Formula & Case & Functional & Remark & Result \\
\hline
the reaction Ru(Me-amd)2(CO)2* → Ru(CH3NC(CH3)NCH2)(Me-amd)(CO)2* + H* on Ru(10-15) & Me-amd: N,N'-dimethylacetamidinate & harmonic transition-state theory on rev-vdW-DF2 & this method missed its lab check on barriers; DFT didn't follow the whole path & log10 k$_f$(200 °C) in s⁻¹ 7.2; log10 k$_f$(300 °C) in s⁻¹ 8.3; log10 k$_f$(400 °C) in s⁻¹ 9.1; base-10 logarithm of the per-site reverse rate constant in s⁻¹ at 300 °C and unit coverages 3.5; log10 of the reaction probability per gas-surface collision at 300 °C 0.0 \\
the reaction CH3CH2CH3* → CH3CH2CH2* + H* on Si/Ti-terminated C54-TiSi2(131) (axes a < b < c) & - & harmonic transition-state theory on optB88-vdW//rev-vdW-DF2 & the same calculation in rev-vdW-DF2 missed its lab check on barriers; the barrier may be too low, as DFT didn't follow the whole path & log10 k$_f$(200 °C) in s⁻¹ 3.8; log10 k$_f$(300 °C) in s⁻¹ 5.2; log10 k$_f$(400 °C) in s⁻¹ 6.1; base-10 logarithm of the per-site reverse rate constant in s⁻¹ at 300 °C and unit coverages 7.9; log10 of the reaction probability per gas-surface collision at 300 °C -4.6 \\
dissociation of adsorbed CH$_3$C(CH$_3$)O into adsorbed CH$_3$C(CH$_2$)O and H on Mo(110) & - & harmonic transition-state theory on r2SCAN+rVV10//rev-vdW-DF2 & the same calculation in rev-vdW-DF2 missed its lab check on barriers & log10 k$_f$(200 °C) in s⁻¹ 9.6; log10 k$_f$(300 °C) in s⁻¹ 10.2; log10 k$_f$(400 °C) in s⁻¹ 10.6; base-10 logarithm of the per-site reverse rate constant in s⁻¹ at 300 °C and unit coverages 3.1; log10 of the reaction probability per gas-surface collision at 300 °C 0.0 \\
the reaction CH2C(O)O* → CHC(O)O* + H* on Rh(111) & - & harmonic transition-state theory on RPBE//rev-vdW-DF2 & - & log10 k$_f$(200 °C) in s⁻¹ 8.0; log10 k$_f$(300 °C) in s⁻¹ 9.0; log10 k$_f$(400 °C) in s⁻¹ 9.7; base-10 logarithm of the per-site reverse rate constant in s⁻¹ at 300 °C and unit coverages 8.2 \\